First-principles data

We ran PBEsol on HSE06 geometries on a Cl_O-Ca_Al pair in sapphire (Al2O3) (charge +2, spin 1, about C1 symmetry, nucleus: Cl with 3 Al at 2.14 to 2.25 Å and 1 Ca at 2.50 Å, part of the defect, 6.03 Å from the atom with the most spin) (remark: the isotropic part lacks core polarization; in a test radical the isotropic part was over 25% off the all-electron value) and found that its Fermi contact term for ³⁵Cl is 0.78 MHz and its b(³⁵Cl) (with A∥ = a + 2b) is 1.77 MHz.